First-principles data

gaseous Mn(NH2)(CO)3 (name: amidotricarbonylmanganese) was studied in ωB97M-V//ωB97X-D3(BJ), where its Mn 3d share of the orbital emptied by vertical ionization equals 66 %, its O 2p share of the orbital emptied by vertical ionization equals 14 %, its C 2p share of the orbital emptied by vertical ionization equals 12 % and its root-mean-square radius of the orbital emptied by vertical ionization equals 1.5 Å.